{"compound": "AuGeP2", "space_group": "I-42d", "method": "r2SCAN+SOC", "calculated band gap [eV]": 0.00}
{"compound": "YSnSi", "space_group": "Fdd2", "method": "HISS", "calculated band gap [eV]": 0.00}
{"compound": "Zr6C5O", "space_group": "C2/m", "method": "r2SCAN", "calculated band gap [eV]": 0.00}
{"compound": "SrCuAs", "system": "(11-20)-cut slab, approximately 8 Å thick, indexed in the ordered unit cell, with Bi on the outermost As sites", "method": "TM", "calculated band gap [eV]": 0.00}
{"compound": "YbPd2Si", "system": "(010)-cut slab, ca. 10 Å thick, outermost palladium exchanged for platinum", "method": "PBEsol", "calculated band gap [eV]": 0.00}
{"compound": "Pd4NiPt", "space_group": "P1", "method": "HSE06", "calculated band gap [eV]": 0.00}
{"compound": "Ga3Al2N2P3", "space_group": "I-4m2", "system": "(100)-oriented surface, 3.6 Å thick film", "method": "r2SCAN", "remark": "doubtful: the cells may differ in a second way, such as a distortion that only some of them made, so their differences needn't come from the stated change", "calculated band gap [eV]": 1.42}
{"compound": "Rh5In6", "space_group": "Immm", "method": "HSEsol", "calculated band gap [eV]": 0.00}
{"compound": "UB2C", "space_group": "Pmma", "system": "(001)-oriented surface, 4.1 Å thick film", "method": "PBEsol", "calculated band gap [eV]": 0.00, "measured": "bulk UB2C (β, rhombohedral, R-3m): band gap = 0 eV (a metal, no gap)"}
{"compound": "Ca2AgCu2", "space_group": "C2/c", "system": "(100)-oriented surface, 14.2 Å thick film", "method": "HISS", "calculated band gap [eV]": 0.00}
{"compound": "Ni5Cu", "space_group": "P4/mmm", "method": "HSE12s", "calculated band gap [eV]": 0.00}
{"compound": "PtSbTe", "space_group": "P213", "system": "(001) surface, 9.8 Å film", "method": "PBEsol", "calculated band gap [eV]": 0.00}
{"compound": "Co5GaBC", "space_group": "Imm2", "method": "HSEsol", "remark": "doubtful: it relaxed to a cell whose proportions differ from the given one's by over 8%", "calculated band gap [eV]": 0.00}
{"compound": "WO2", "space_group": "Fm-3m", "system": "(111)-oriented surface, 14.1 Å thick film", "method": "HSE12s", "calculated band gap [eV]": 0.00}
{"compound": "InSnSb", "space_group": "P63mc", "system": "(11-20) surface, 8.5 Å film", "method": "HISS", "calculated band gap [eV]": 0.00}
{"compound": "Ba2ZnNAs", "space_group": "P21/m", "method": "r2SCAN", "calculated band gap [eV]": 0.92}
{"compound": "Cs2AgCl", "space_group": "Cmcm", "system": "(001) surface, 14.6 Å film", "method": "HSE06", "remark": "doubtful: the gap is so narrow that the bands may be crossed or inverted", "calculated band gap [eV]": 0.14}
{"compound": "ordered Hf0.6Ti0.4S0.4Se1.6", "space_group": "C2/m", "method": "rVV10", "calculated band gap [eV]": 0.00}
{"compound": "CoPt2Ni4", "space_group": "R3m", "system": "(11-20)-oriented surface, 5.2 Å thick film", "method": "r2SCAN+rVV10", "calculated band gap [eV]": 0.00}
{"compound": "Cr2MoS2Se4", "space_group": "P3m1", "method": "r2SCAN+rVV10", "remark": "doubtful: a missing or small moment may come from starting with too little spin, or none", "calculated band gap [eV]": 0.60}
{"compound": "MgHfTiAg", "space_group": "Cmm2", "method": "HISS+SOC", "calculated band gap [eV]": 0.00}
{"compound": "antifluorite Mg2Ge", "space_group": "Fm-3m", "method": "r2SCAN0", "calculated band gap [eV]": 1.26, "measured": "band gap = 0.55 eV (polycrystal, thermal gap, extrapolated to 0 K)"}
{"compound": "ZrCu2Sn", "space_group": "P63/mmc", "method": "HSE06", "calculated band gap [eV]": 0.00}
{"compound": "RhPdBi4", "space_group": "P4/mmm", "system": "(101)-oriented surface, 11.6 Å thick film", "method": "PBEsol", "calculated band gap [eV]": 0.00}